Simulation summary

amorphous InGaZnO4 of low density (5.53 g/cm³), Zn atom (bonded to 4 O at 1.93 to 2.06 Å), defect-free, quenched sample 1 by HSE06 on r2SCAN geometries (remark: such values missed their lab check; a learned potential made the glass) => quadrupole coupling C_Q of ⁶⁷Zn -22.8 MHz